Simulation summary

r2SCAN meta-GGA predicts that rhombohedral GaO4ScZn [No. 160] (+2.4% biaxial strain in the (0001) plane) has a calculated VBM–CBM gap of 3.0 eV.
DFT (PBEsol) predicts that orthorhombic BiSbTe [No. 62] (on the lattice of BiAsTe) has a calculated VBM–CBM gap of 0.0 eV.
TPSS gives orthorhombic ordered Hf0.5Zr0.5O2 [No. 65] (+2.25% shear strain between [100] and [001]) a calculated VBM–CBM gap of 3.9 eV.
BEEF-vdW predicts that Ca3SbBrCl2 [P4/mmm] has a calculated VBM–CBM gap of 1.8 eV.
rev-vdW-DF2 gives orthorhombic PtTaTe5 [No. 63] (-1.5% biaxial strain in the (010) plane) a calculated VBM–CBM gap of 0.0 eV.
GLLB-SC predicts that tetragonal ordered Mg0.25Hg0.25Zn0.5S [No. 121] has a calculated VBM–CBM gap of 3.0 eV.
r²SCANh gives orthorhombic Ga2MgN4Sn [No. 38] a calculated VBM–CBM gap of 1.2 eV.
HSE06 hybrid DFT gives anti-ThCr2Si2-type BiGd2O2 (+1.5% shear strain between [001] and [100]) a calculated VBM–CBM gap of 0.0 eV.
HSE06 hybrid DFT predicts that orthorhombic Ag2Al [No. 63] has a calculated VBM–CBM gap of 0.0 eV.
revTPSS predicts that Cs3SbBr6 [Fm-3m] has a calculated VBM–CBM gap of 3.0 eV.
HSE06 hybrid DFT gives monoclinic CuRuSr2Zn6 [No. 12] (+1% biaxial strain in the (001) plane) a calculated VBM–CBM gap of 0.0 eV.
r²SCAN+rVV10 gives ZrSe3 [P21/m] (+1.6% uniaxial strain along [001]) a calculated VBM–CBM gap of 0.7 eV. As measured, unstrained ZrSe3 (ZrSe3 type, P21/m) has an optical gap of 1.25 eV.